Relaxed structures from a DFT study of SiHOC(CF3)(CHC(CF3)(O)) adsorbed on Rh(100)

They can include metastable forms and reference structures, such as a clean host or a free molecule. Learned potentials proposed many of the starting structures, and made any amorphous part.

A slab (C5F6H2O2Rh125Si), relaxed in rev-vdW-DF2 with the first 75 atoms held:
141
Lattice="13.4753 0 0 0 13.4753 0 0 0 25" pbc="T T F"
Rh 0 0 6
Rh 2.695 0 6
Rh 5.39 0 6
Rh 8.085 0 6
Rh 10.78 0 6
Rh 0 2.695 6
Rh 2.695 2.695 6
Rh 5.39 2.695 6
Rh 8.085 2.695 6
Rh 10.78 2.695 6
Rh 0 5.39 6
Rh 2.695 5.39 6
Rh 5.39 5.39 6
Rh 8.085 5.39 6
Rh 10.78 5.39 6
Rh 0 8.085 6
Rh 2.695 8.085 6
Rh 5.39 8.085 6
Rh 8.085 8.085 6
Rh 10.78 8.085 6
Rh 0 10.78 6
Rh 2.695 10.78 6
Rh 5.39 10.78 6
Rh 8.085 10.78 6
Rh 10.78 10.78 6
Rh 1.348 1.348 7.906
Rh 4.043 1.348 7.906
Rh 6.738 1.348 7.906
Rh 9.433 1.348 7.906
Rh 12.128 1.348 7.906
Rh 1.348 4.043 7.906
Rh 4.043 4.043 7.906
Rh 6.738 4.043 7.906
Rh 9.433 4.043 7.906
Rh 12.128 4.043 7.906
Rh 1.348 6.738 7.906
Rh 4.043 6.738 7.906
Rh 6.738 6.738 7.906
Rh 9.433 6.738 7.906
Rh 12.128 6.738 7.906
Rh 1.348 9.433 7.906
Rh 4.043 9.433 7.906
Rh 6.738 9.433 7.906
Rh 9.433 9.433 7.906
Rh 12.128 9.433 7.906
Rh 1.348 12.128 7.906
Rh 4.043 12.128 7.906
Rh 6.738 12.128 7.906
Rh 9.433 12.128 7.906
Rh 12.128 12.128 7.906
Rh 0 0 9.811
Rh 2.695 0 9.811
Rh 5.39 0 9.811
Rh 8.085 0 9.811
Rh 10.78 0 9.811
Rh 0 2.695 9.811
Rh 2.695 2.695 9.811
Rh 5.39 2.695 9.811
Rh 8.085 2.695 9.811
Rh 10.78 2.695 9.811
Rh 0 5.39 9.811
Rh 2.695 5.39 9.811
Rh 5.39 5.39 9.811
Rh 8.085 5.39 9.811
Rh 10.78 5.39 9.811
Rh 0 8.085 9.811
Rh 2.695 8.085 9.811
Rh 5.39 8.085 9.811
Rh 8.085 8.085 9.811
Rh 10.78 8.085 9.811
Rh 0 10.78 9.811
Rh 2.695 10.78 9.811
Rh 5.39 10.78 9.811
Rh 8.085 10.78 9.811
Rh 10.78 10.78 9.811
Rh 1.335 1.334 11.738
Rh 4.037 1.348 11.724
Rh 9.437 1.339 11.732
Rh 12.133 1.338 11.732
Rh 6.733 1.353 11.721
Rh 1.346 4.032 11.727
Rh 4.042 4.041 11.729
Rh 6.736 4.045 11.729
Rh 9.431 4.044 11.725
Rh 12.126 4.039 11.725
Rh 1.35 6.731 11.724
Rh 4.046 6.733 11.725
Rh 6.742 6.74 11.731
Rh 9.428 6.739 11.727
Rh 12.137 6.727 11.72
Rh 1.343 9.434 11.739
Rh 4.046 9.43 11.721
Rh 6.745 9.43 11.729
Rh 4.037 12.127 11.723
Rh 6.729 12.128 11.722
Rh 9.414 12.139 11.716
Rh 12.136 12.118 11.737
Rh 12.146 9.445 11.754
Rh 9.458 9.465 11.765
Rh 1.339 12.123 11.755
Rh 8.053 0.009 13.544
Rh 10.771 2.713 13.545
Rh 0.004 8.03 13.549
Rh 2.712 8.069 13.543
Rh 2.731 10.781 13.545
Rh 2.7 0.008 13.551
Rh 5.379 0 13.555
Rh 10.728 0.068 13.578
Rh 0.001 2.691 13.557
Rh 2.69 2.688 13.555
Rh 5.387 2.691 13.554
Rh 8.08 2.698 13.554
Rh 0.003 5.367 13.554
Rh 2.693 5.382 13.553
Rh 5.391 5.391 13.555
Rh 8.088 5.389 13.555
Rh 10.782 5.389 13.554
Rh 5.393 8.088 13.555
Rh 8.086 8.084 13.557
Rh 10.794 8.068 13.584
Rh 5.392 10.78 13.553
Rh 8.064 10.79 13.556
Rh 10.748 10.79 13.685
Rh 13.417 13.451 13.668
Rh 0.086 10.662 13.752
O 11.161 12.385 15.232
Si 10.856 9.325 15.501
C 12.438 12.804 15.494
C 0.04 11.822 15.615
C 13.368 10.394 15.844
H 0.994 12.245 15.944
F 2.262 10.26 16.299
F 11.541 1.379 16.393
F 1.1 8.404 16.417
O 12.203 9.851 16.353
C 12.441 0.394 16.602
H 9.911 9.149 16.644
C 1.042 9.743 16.621
F 0.188 0.968 16.738
F 12.131 13.292 17.791
F 0.881 9.937 17.948

A slab (C5F6H2O2Rh125Si), relaxed in rev-vdW-DF2 with the first 75 atoms held:
141
Lattice="13.4753 0 0 0 13.4753 0 0 0 25" pbc="T T F"
Rh 0 0 6
Rh 2.695 0 6
Rh 5.39 0 6
Rh 8.085 0 6
Rh 10.78 0 6
Rh 0 2.695 6
Rh 2.695 2.695 6
Rh 5.39 2.695 6
Rh 8.085 2.695 6
Rh 10.78 2.695 6
Rh 0 5.39 6
Rh 2.695 5.39 6
Rh 5.39 5.39 6
Rh 8.085 5.39 6
Rh 10.78 5.39 6
Rh 0 8.085 6
Rh 2.695 8.085 6
Rh 5.39 8.085 6
Rh 8.085 8.085 6
Rh 10.78 8.085 6
Rh 0 10.78 6
Rh 2.695 10.78 6
Rh 5.39 10.78 6
Rh 8.085 10.78 6
Rh 10.78 10.78 6
Rh 1.348 1.348 7.906
Rh 4.043 1.348 7.906
Rh 6.738 1.348 7.906
Rh 9.433 1.348 7.906
Rh 12.128 1.348 7.906
Rh 1.348 4.043 7.906
Rh 4.043 4.043 7.906
Rh 6.738 4.043 7.906
Rh 9.433 4.043 7.906
Rh 12.128 4.043 7.906
Rh 1.348 6.738 7.906
Rh 4.043 6.738 7.906
Rh 6.738 6.738 7.906
Rh 9.433 6.738 7.906
Rh 12.128 6.738 7.906
Rh 1.348 9.433 7.906
Rh 4.043 9.433 7.906
Rh 6.738 9.433 7.906
Rh 9.433 9.433 7.906
Rh 12.128 9.433 7.906
Rh 1.348 12.128 7.906
Rh 4.043 12.128 7.906
Rh 6.738 12.128 7.906
Rh 9.433 12.128 7.906
Rh 12.128 12.128 7.906
Rh 0 0 9.811
Rh 2.695 0 9.811
Rh 5.39 0 9.811
Rh 8.085 0 9.811
Rh 10.78 0 9.811
Rh 0 2.695 9.811
Rh 2.695 2.695 9.811
Rh 5.39 2.695 9.811
Rh 8.085 2.695 9.811
Rh 10.78 2.695 9.811
Rh 0 5.39 9.811
Rh 2.695 5.39 9.811
Rh 5.39 5.39 9.811
Rh 8.085 5.39 9.811
Rh 10.78 5.39 9.811
Rh 0 8.085 9.811
Rh 2.695 8.085 9.811
Rh 5.39 8.085 9.811
Rh 8.085 8.085 9.811
Rh 10.78 8.085 9.811
Rh 0 10.78 9.811
Rh 2.695 10.78 9.811
Rh 5.39 10.78 9.811
Rh 8.085 10.78 9.811
Rh 10.78 10.78 9.811
Rh 6.737 1.347 11.729
Rh 9.429 1.349 11.734
Rh 1.377 1.362 11.727
Rh 12.123 1.357 11.718
Rh 1.348 4.047 11.725
Rh 4.045 4.041 11.725
Rh 6.739 4.043 11.728
Rh 9.433 4.039 11.734
Rh 12.123 4.046 11.729
Rh 1.345 6.742 11.724
Rh 4.044 6.74 11.722
Rh 6.737 6.737 11.729
Rh 9.428 6.735 11.725
Rh 12.126 6.739 11.725
Rh 4.032 9.442 11.74
Rh 6.733 9.434 11.726
Rh 9.434 9.432 11.73
Rh 12.134 9.44 11.749
Rh 1.35 12.112 11.736
Rh 4.037 12.124 11.745
Rh 6.738 12.132 11.727
Rh 9.429 12.12 11.728
Rh 12.124 12.109 11.74
Rh 4.032 1.335 11.753
Rh 1.343 9.436 11.752
Rh 13.473 0.038 13.5
Rh 2.703 8.068 13.548
Rh 10.767 8.071 13.547
Rh 2.695 0.021 13.632
Rh 5.413 0.01 13.556
Rh 0.001 2.711 13.554
Rh 2.701 2.723 13.559
Rh 5.394 2.703 13.557
Rh 8.081 2.693 13.557
Rh 10.78 2.695 13.559
Rh 0.001 5.389 13.555
Rh 2.695 5.396 13.555
Rh 5.388 5.392 13.554
Rh 8.086 5.39 13.556
Rh 10.781 5.392 13.557
Rh 0.002 8.06 13.552
Rh 5.389 8.084 13.554
Rh 8.081 8.088 13.555
Rh 5.406 10.774 13.554
Rh 8.074 10.778 13.556
Rh 10.747 10.778 13.56
Rh 8.091 13.473 13.56
Rh 10.784 13.469 13.618
Rh 2.707 10.797 13.657
Rh 13.414 10.763 13.728
Si 12.232 0.041 15.454
O 2.247 12.944 15.532
C 1.235 10.706 15.614
C 2.382 11.623 15.626
C 13.298 11.009 15.818
H 1.502 9.683 15.896
F 12.9 8.664 16.288
O 12.876 12.225 16.322
F 11.197 10.036 16.44
F 4.662 11.866 16.356
H 12.076 1.019 16.572
F 3.745 9.897 16.631
C 12.538 9.937 16.616
C 3.494 11.231 16.618
F 12.778 10.077 17.938
F 3.123 11.581 17.873

A slab (C5F6H2O2Rh125Si), relaxed in rev-vdW-DF2 with the first 75 atoms held:
141
Lattice="13.4753 0 0 0 13.4753 0 0 0 25" pbc="T T F"
Rh 0 0 6
Rh 2.695 0 6
Rh 5.39 0 6
Rh 8.085 0 6
Rh 10.78 0 6
Rh 0 2.695 6
Rh 2.695 2.695 6
Rh 5.39 2.695 6
Rh 8.085 2.695 6
Rh 10.78 2.695 6
Rh 0 5.39 6
Rh 2.695 5.39 6
Rh 5.39 5.39 6
Rh 8.085 5.39 6
Rh 10.78 5.39 6
Rh 0 8.085 6
Rh 2.695 8.085 6
Rh 5.39 8.085 6
Rh 8.085 8.085 6
Rh 10.78 8.085 6
Rh 0 10.78 6
Rh 2.695 10.78 6
Rh 5.39 10.78 6
Rh 8.085 10.78 6
Rh 10.78 10.78 6
Rh 1.348 1.348 7.906
Rh 4.043 1.348 7.906
Rh 6.738 1.348 7.906
Rh 9.433 1.348 7.906
Rh 12.128 1.348 7.906
Rh 1.348 4.043 7.906
Rh 4.043 4.043 7.906
Rh 6.738 4.043 7.906
Rh 9.433 4.043 7.906
Rh 12.128 4.043 7.906
Rh 1.348 6.738 7.906
Rh 4.043 6.738 7.906
Rh 6.738 6.738 7.906
Rh 9.433 6.738 7.906
Rh 12.128 6.738 7.906
Rh 1.348 9.433 7.906
Rh 4.043 9.433 7.906
Rh 6.738 9.433 7.906
Rh 9.433 9.433 7.906
Rh 12.128 9.433 7.906
Rh 1.348 12.128 7.906
Rh 4.043 12.128 7.906
Rh 6.738 12.128 7.906
Rh 9.433 12.128 7.906
Rh 12.128 12.128 7.906
Rh 0 0 9.811
Rh 2.695 0 9.811
Rh 5.39 0 9.811
Rh 8.085 0 9.811
Rh 10.78 0 9.811
Rh 0 2.695 9.811
Rh 2.695 2.695 9.811
Rh 5.39 2.695 9.811
Rh 8.085 2.695 9.811
Rh 10.78 2.695 9.811
Rh 0 5.39 9.811
Rh 2.695 5.39 9.811
Rh 5.39 5.39 9.811
Rh 8.085 5.39 9.811
Rh 10.78 5.39 9.811
Rh 0 8.085 9.811
Rh 2.695 8.085 9.811
Rh 5.39 8.085 9.811
Rh 8.085 8.085 9.811
Rh 10.78 8.085 9.811
Rh 0 10.78 9.811
Rh 2.695 10.78 9.811
Rh 5.39 10.78 9.811
Rh 8.085 10.78 9.811
Rh 10.78 10.78 9.811
Rh 1.35 1.345 11.738
Rh 6.742 1.347 11.723
Rh 9.437 1.334 11.74
Rh 4.053 1.356 11.711
Rh 12.12 1.356 11.722
Rh 1.349 4.047 11.721
Rh 4.045 4.045 11.725
Rh 6.738 4.043 11.729
Rh 9.431 4.037 11.725
Rh 12.126 4.046 11.717
Rh 1.353 6.739 11.72
Rh 4.046 6.739 11.727
Rh 6.735 6.737 11.728
Rh 9.426 6.738 11.72
Rh 12.128 6.734 11.717
Rh 4.041 9.43 11.725
Rh 6.737 9.432 11.721
Rh 9.439 9.441 11.734
Rh 12.115 9.419 11.715
Rh 4.043 12.125 11.738
Rh 6.74 12.129 11.725
Rh 12.135 12.127 11.737
Rh 1.334 9.447 11.756
Rh 1.345 12.124 11.761
Rh 9.453 12.123 11.76
Rh 0.008 2.74 13.535
Rh 2.707 2.711 13.549
Rh 10.768 2.707 13.546
Rh 10.773 8.049 13.541
Rh 13.469 8.053 13.54
Rh 8.053 10.774 13.548
Rh 2.74 0.044 13.597
Rh 5.402 0.006 13.554
Rh 8.065 0.009 13.561
Rh 10.807 0.001 13.64
Rh 5.391 2.691 13.552
Rh 8.083 2.691 13.554
Rh 2.695 5.386 13.553
Rh 5.388 5.388 13.554
Rh 8.088 5.39 13.553
Rh 10.781 5.385 13.551
Rh 13.473 5.396 13.551
Rh 2.704 8.056 13.575
Rh 5.401 8.083 13.553
Rh 8.084 8.084 13.552
Rh 0.017 10.729 13.642
Rh 5.415 10.779 13.554
Rh 13.449 0.105 13.694
Rh 2.751 10.746 13.687
Rh 10.677 10.766 13.669
H 2.874 9.379 14.755
Si 1.399 12.152 14.949
O 12.025 10.625 15.271
C 11.224 11.632 15.622
C 11.621 13.041 15.618
C 13.053 13.436 15.76
H 10.924 0.204 16.18
F 12.394 2.236 16.229
O 0.488 12.471 16.331
C 13.228 1.223 16.613
F 1.014 1.7 16.579
F 9.753 9.985 16.575
C 10.201 11.248 16.705
F 9.131 12.081 16.694
F 12.93 0.953 17.906
F 10.782 11.351 17.926

A slab (C5F6H2O2Rh125Si), relaxed in rev-vdW-DF2 with the first 75 atoms held:
141
Lattice="13.4753 0 0 0 13.4753 0 0 0 25" pbc="T T F"
Rh 0 0 6
Rh 2.695 0 6
Rh 5.39 0 6
Rh 8.085 0 6
Rh 10.78 0 6
Rh 0 2.695 6
Rh 2.695 2.695 6
Rh 5.39 2.695 6
Rh 8.085 2.695 6
Rh 10.78 2.695 6
Rh 0 5.39 6
Rh 2.695 5.39 6
Rh 5.39 5.39 6
Rh 8.085 5.39 6
Rh 10.78 5.39 6
Rh 0 8.085 6
Rh 2.695 8.085 6
Rh 5.39 8.085 6
Rh 8.085 8.085 6
Rh 10.78 8.085 6
Rh 0 10.78 6
Rh 2.695 10.78 6
Rh 5.39 10.78 6
Rh 8.085 10.78 6
Rh 10.78 10.78 6
Rh 1.348 1.348 7.906
Rh 4.043 1.348 7.906
Rh 6.738 1.348 7.906
Rh 9.433 1.348 7.906
Rh 12.128 1.348 7.906
Rh 1.348 4.043 7.906
Rh 4.043 4.043 7.906
Rh 6.738 4.043 7.906
Rh 9.433 4.043 7.906
Rh 12.128 4.043 7.906
Rh 1.348 6.738 7.906
Rh 4.043 6.738 7.906
Rh 6.738 6.738 7.906
Rh 9.433 6.738 7.906
Rh 12.128 6.738 7.906
Rh 1.348 9.433 7.906
Rh 4.043 9.433 7.906
Rh 6.738 9.433 7.906
Rh 9.433 9.433 7.906
Rh 12.128 9.433 7.906
Rh 1.348 12.128 7.906
Rh 4.043 12.128 7.906
Rh 6.738 12.128 7.906
Rh 9.433 12.128 7.906
Rh 12.128 12.128 7.906
Rh 0 0 9.811
Rh 2.695 0 9.811
Rh 5.39 0 9.811
Rh 8.085 0 9.811
Rh 10.78 0 9.811
Rh 0 2.695 9.811
Rh 2.695 2.695 9.811
Rh 5.39 2.695 9.811
Rh 8.085 2.695 9.811
Rh 10.78 2.695 9.811
Rh 0 5.39 9.811
Rh 2.695 5.39 9.811
Rh 5.39 5.39 9.811
Rh 8.085 5.39 9.811
Rh 10.78 5.39 9.811
Rh 0 8.085 9.811
Rh 2.695 8.085 9.811
Rh 5.39 8.085 9.811
Rh 8.085 8.085 9.811
Rh 10.78 8.085 9.811
Rh 0 10.78 9.811
Rh 2.695 10.78 9.811
Rh 5.39 10.78 9.811
Rh 8.085 10.78 9.811
Rh 10.78 10.78 9.811
Rh 4.037 1.341 11.733
Rh 9.436 1.345 11.726
Rh 12.125 1.349 11.725
Rh 1.343 1.356 11.734
Rh 6.74 1.35 11.741
Rh 4.052 4.048 11.742
Rh 9.431 4.038 11.727
Rh 12.126 4.039 11.725
Rh 1.356 6.73 11.737
Rh 4.04 6.742 11.741
Rh 6.721 6.721 11.748
Rh 12.13 6.74 11.723
Rh 9.442 6.751 11.708
Rh 1.342 9.432 11.72
Rh 4.043 9.431 11.721
Rh 6.743 9.428 11.721
Rh 9.435 9.436 11.728
Rh 12.127 9.435 11.728
Rh 1.347 12.133 11.725
Rh 4.042 12.124 11.719
Rh 6.741 12.125 11.723
Rh 9.432 12.13 11.73
Rh 12.126 12.128 11.729
Rh 6.724 4.041 11.755
Rh 1.361 4.052 11.757
Rh 10.788 5.396 13.547
Rh 13.441 5.395 13.55
Rh 2.688 8.122 13.544
Rh 5.396 8.104 13.547
Rh 8.09 8.097 13.548
Rh 5.402 13.431 13.534
Rh 2.676 13.46 13.544
Rh 8.098 0.002 13.555
Rh 10.78 0.004 13.555
Rh 13.469 0.002 13.554
Rh 2.704 2.698 13.608
Rh 8.077 2.708 13.617
Rh 10.775 2.694 13.559
Rh 13.449 2.686 13.559
Rh 8.133 5.413 13.556
Rh 10.778 8.082 13.553
Rh 13.472 8.088 13.554
Rh 0.004 10.782 13.554
Rh 2.696 10.783 13.551
Rh 5.389 10.771 13.552
Rh 8.083 10.782 13.556
Rh 10.779 10.781 13.556
Rh 5.361 2.617 13.674
Rh 2.6 5.403 13.67
Rh 5.491 5.383 13.695
Si 6.923 4.079 15.234
O 3.987 5.531 15.253
C 3.398 3.145 15.585
C 3.118 4.585 15.615
C 4.802 2.651 15.703
F 3.933 0.429 16.149
H 2.657 2.564 16.155
O 5.74 3.51 16.311
H 7.797 4.744 16.273
F 6.079 0.753 16.453
C 4.87 1.353 16.525
F 1.814 6.344 16.605
F 1.006 4.311 16.704
C 2.148 5.044 16.715
F 4.63 1.62 17.829
F 2.728 4.872 17.929
